Calculated properties

r2SCAN predicts that LiGaO2 [Pna21] has an incompressibility of 95 GPa.

r²SCAN+rVV10 predicts that trigonal magnesium aluminum sulfide MgAl₂S₄ [No. 164] has an incompressibility of 43 GPa.

r2SCAN gives monoclinic Li₂Ta₅Ru₃Ir₃Al₂Sn₃ [No. 5] an incompressibility of 196 GPa.

As measured, CuInSe2 (chalcopyrite, I-42d) has a bulk modulus of 53.6 GPa. r²SCAN+rVV10 gives CuInSe2 [P4/m] an incompressibility of 34 GPa.

r²SCAN+rVV10 predicts that Cu2HgTeI2 [Cmc21] has an incompressibility of 33 GPa.

r2SCAN predicts that RbBaVSe4 [Pnma] has an incompressibility of 25 GPa.

r2SCAN gives ZrSiSb [I4/mmm] an incompressibility of 109 GPa.

r2SCAN predicts that monoclinic thallium molybdenum oxide TlMo₂O₅ [No. 12] has an incompressibility of 75 GPa.